{"formula": "C4 Ca3 Co1", "sg": "C2/m", "case": "(100) in-plane biaxial strain of +0.5%", "xc": "HSE06", "volume [Å³ per atom]": 15.4}
{"formula": "In2Ag2SnSb", "sg": "P4mm", "xc": "r2SCAN", "density of states within about 0.2 eV of the Fermi level [states/eV per atom]": 0.342}
{"formula": "Ca1 Mg1 Sn1", "sg": "P4/nmm", "xc": "HSE06", "calculated smallest direct gap [eV]": 0.285}
{"formula": "Bi1 O2 S4 Y3", "sg": "Cm", "xc": "SevenNet-0 (machine-learned potential)", "volume [Å³ per atom]": 20.2}
{"formula": "S3 Sn1 Sr1", "sg": "Pnma", "case": "same cell size and shape as CaSnS3", "xc": "r2SCAN", "remark": "without LO-TO splitting", "highest zone-center phonon frequency [cm⁻¹]": 363}
{"formula": "Cu3Pt", "sg": "I4/mmm", "xc": "WC", "volume [Å³ per atom]": 12.4}
{"formula": "HfRe3S6Te2", "sg": "P3m1", "xc": "r2SCAN+D3(BJ)", "remark": "without LO-TO splitting", "highest zone-center phonon frequency [cm⁻¹]": 399}
{"formula": "ordered Mg0.4Cd0.6Se", "sg": "I-4m2", "case": "(001) in-plane biaxial strain of +1%", "xc": "r2SCAN", "static dielectric constant": 8.5}
{"formula": "Zn3Sc2O6", "sg": "R3m", "xc": "r2SCAN", "remark": "doubtful", "lattice thermal conductivity along the c axis at 300 K [W/(m K)]": 6.758}
{"formula": "ordered Sn0.125Ge0.125Si0.75", "sg": "Cm", "xc": "LDA", "energy of mixing from SnSi3 and GeSi3 in the C2/m structure [meV/atom]": -0.470, "highest zone-centre vibration of the computed cell [cm⁻¹]": 509.8}
{"formula": "Ga2S5", "sg": "I4/m", "xc": "PET-MAD-S 1.6+D3(BJ) (machine-learned potential)", "remark": "without LO-TO splitting", "highest zone-center phonon frequency [cm⁻¹]": 418}
{"formula": "Ba2 Br6 K1 Na1", "sg": "R3", "case": "(0001) in-plane biaxial strain of +1.5%", "xc": "PET-OMat-S (machine-learned potential)", "volume [Å³ per atom]": 41.7}
{"formula": "Au2 In1 Pd1", "sg": "I-4m2", "xc": "PBEsol", "formation energy [eV per atom]": -0.29}
{"formula": "Ga1 Sc3 Si2", "sg": "Immm", "xc": "HSE06", "density of states within about 0.4 eV of the Fermi level [states/eV per atom]": 0.388, "highest zone-centre vibration of the computed cell [cm⁻¹]": 342.6}
{"formula": "B2 CoGa", "sg": "Pm-3m", "xc": "LDA", "density of states within about 0.2 eV of the Fermi level [states/eV per atom]": 0.720, "mean Fermi velocity [10⁵ m/s]": 2.677, "Drude plasma energy (mean over directions) [eV]": 4.297, "resistivity times mean free path, ρλ (mean over directions) [10⁻¹⁶ Ω m²]": 13.41}
{"formula": "WNi3", "sg": "Pm-3m", "xc": "r2SCAN", "lowest optical phonon at the zone centre (negative if imaginary) [cm⁻¹]": 152.9}